Simulation summary

Pb2ZrTiO6 [Amm2], -1% uniaxial strain along [010]
functional: DFT (PBE)
longest distance from Pb to its first shell of neighbours: 3.016 Å
mean transverse strain: 0.858 %